Compound	System	Functional	Remark	Result
the aqueous cleavage of the Si-Sn bond of Si(OH)3-SnH3 (a cluster model of SiGeSn) by OH⁻	3 further explicit waters, etchant at 1 mol/L, associative path	PBE0-D3(BJ)/SMD//B3LYP-D4	this method missed its lab check	Gibbs free energy of the product complex relative to the separated reactants at 25 °C -88.0 kJ mol⁻¹
m-hafnium oxide	F–Ti complex (F_O–Ti_Hf), most favourable atomic arrangement for each defect charge	HSE06 hybrid DFT	the supercell may bias an open shell's anisotropy; not checked against measurements	gradient of formation energy against tensile biaxial strain, (001) plane, charge -1, p-type limit (E_F at VBM) -45 meV/%; slope of defect formation energy vs. tensile strain, uniaxial stress along [100], charge -1, Fermi level at the valence band edge -62 meV/%